Q: What does r2SCAN give for tetragonal Ti<sub>5</sub>SiSb<sub>2</sub> [I4/mcm]?
A: The volume per atom is 17.3 Å³ per atom.

Task: estimate the r2SCAN+U result for orthorhombic VSbO<sub>3</sub> [Pnma].
Answer: magnetic moment 0.40 μ_B/atom

Q: What does r2SCAN+U+rVV10 give for tetragonal molybdenum oxide dibromide [P4<sub>2</sub>/mcm]?
A: The mass per unit volume is 4.89 g/cm³ and the signed distance to the hull of all other phases (positive above) is 50 meV atom⁻¹.

Task: estimate the r2SCAN+rVV10 result for monoclinic RhZrTe<sub>4</sub> [P2<sub>1</sub>/m].
Answer: magnetic moment 0.00 μ_B/atom